First-principles data

| Crystal | Symmetry | Functional | Volume [Å³/atom] |
|---|---|---|---|
| V6CrRu5 | Immm | r2SCAN | 13 |
| Cs3Pb2PaO6 | P-3m1, #164 | r2SCAN | 23 |